We ran PET-OMat-S (machine-learned potential) on TaNbCo<sub>6</sub>Al<sub>4</sub> [I4/mmm, No. 139] and found that its compression modulus is 186 GPa.
When GaAlB<sub>2</sub>N<sub>4</sub> [R3m, No. 160] (-0.5% equibiaxial strain in (0001)) is calculated with PET-OMAD-S (machine-learned potential), the atomic volume is 8.3 Å^3/atom.
When Hf<sub>2</sub>Ti<sub>2</sub>Ru [R-3m, No. 166] is calculated with DFT-r2SCAN, the atomic volume is 18.0 Å^3/atom.
We ran DFT-HSE06 on Hg<sub>2</sub>Cd<sub>3</sub>S<sub>5</sub> [R3m, No. 160] and found that its atomic volume is 25.7 Å^3/atom.
We ran r2SCAN+D3(BJ) on GaAlTe<sub>3</sub> [Cmc2<sub>1</sub>, No. 36] and found that its ΔE<sub>f</sub> is -0.42 eV per atom.
We ran DFT-HSE06 on MgTiRhIn [F-43m, No. 216] (with the lattice vectors of MgTiRhAl) and found that its calculated energy gap is 1.03 eV.
When Ta2GaTiC4 [P2/m] is calculated with DFT-PBEsol (remark: without LO-TO splitting), the maximum zone-center phonon frequency (no LO-TO splitting) is 721 cm-1.
We ran MS0 on Al<sub>3</sub>PAsSb [Imm2, No. 44] and found that its ΔE<sub>f</sub> is -0.52 eV per atom.